{"compound": "α-cristobalite SiO2(101) surface with 4.9 single silanol groups per nm²", "system": "band of the torsion of OH bonded to Mo (one mode per cell) at the reacting site after the step O-MoCl4* + H2O → O-MoCl3(OH)* + HCl (earlier: MoCl5 binds at O-H and loses Cl as HCl), 1.6 nm² supercell", "method": "rev-vdW-DF2", "remark": "not checked against measurements; the product may have lower forms; less sure, as it couples to atoms that were held", "IR band intensity per simulation cell (electric field along the surface normal) [km/mol]": 65}
{"compound": "β-phase Si3N4 (0001) surface with areal densities of 6.0 NH2/nm² and 6.0 NH/nm²", "system": "band of the Si-N stretch of NH2 bonded to Mo and Si (mixed with the motion of the slab's own bonds; one mode per cell) at the reacting site after the step Mo(CO)6 → Mo(CO)5* + CO, 1.5 nm² supercell", "method": "r2SCAN+rVV10", "remark": "not checked against measurements; the product may have lower forms", "IR band intensity per simulation cell (electric field along the surface normal) [km/mol]": 74}